Calculated properties

With r2SCAN, we obtain for a (001) slab of LaZn2Al (space group Cmcm) (top layer Zn, then LaAl) a specific surface energy of 1.17 J/m^2. With r2SCAN, we obtain for a (001) slab of Li2Cu2TeO6 (space group C2/m) (top layer a half-occupied layer of Li, then 2 O, pattern: 1 of 2 that end so) a specific surface energy of 0.60 J/m^2. With r2SCAN, we obtain for a (10-10) slab of BaSr2O3 (space group P-3m1) (top layer a half-occupied layer of BaO, then SrO) a specific surface energy of 0.99 J/m^2. Calculations on a (10-10) slab of LiDySn (space group P6_3mc) (top layer 2 Dy, then Li2Sn2) with r2SCAN yield a specific surface energy of 1.27 J/m^2.